Computed values

compound  system  theory  remark  adsorbate-induced vacuum level shift relative to the adsorbate-free surface [eV]
amorphous HfO2 with a surface OH density of 6.7 nm⁻²  adsorbed product of the step O-AlMe2* + H2O → O-AlMe(OH)* + CH4 (earlier: AlMe3 monomer binds at O-H and loses Me as CH4), coverage = 0.84/nm2  r2SCAN on r2SCAN+rVV10 geometries  one small patch, and a learned potential made the glass; the product may have lower forms  0.22
α-cristobalite SiO2(101) slab terminated by 2.4 Me3SiO and 2.4 OH groups per nm² of surface  intact adsorbed SiH2, coverage = 0.61/nm2  r2SCAN on r2SCAN+rVV10 geometries  one of several forms of this termination; at best metastable, as a reacted form is lower  0.23
hydroxylated anatase TiO2(001) at a terminal OH coverage of 4.7 nm⁻²  adsorbed product of the step O-H* + SiH2(NEt2)2 → O-SiH2(NEt2)* + HNEt2, coverage = 0.78/nm2  r2SCAN on r2SCAN+rVV10 geometries  the real surface's full reconstruction is left out; the product may have lower forms  -0.16
clean AlN(10-10) slab  reacted ZrCp(NMe2)3 (split into C9H17N2Zr (on Al and N) and C2H6N (on Al)), coverage = 0.59/nm2  r2SCAN on r2SCAN+rVV10 geometries  other products may be lower  -0.82
pristine monoclinic ZrO2(-111)  reacted EtCOOH (split into C3H5O2 (on Zr) and H (on O)), coverage = 0.75/nm2  r2SCAN on r2SCAN+rVV10 geometries  other products may be lower  -0.46